{"formula": "SO2 adsorbed on hydroxylated monoclinic HfO2(-111), with 2.3 terminal OH and 2.3 bridging OH per nm²", "case": "coverage 0.76 per nm², intact", "xc": "r²SCAN+rVV10", "min. d(O–Hf), adsorbate O to surface Hf [Å]": 2.25, "min. d(S–O), adsorbate S to surface O [Å]": 1.65, "largest Δr(S–O) upon adsorption [Å]": 0.073}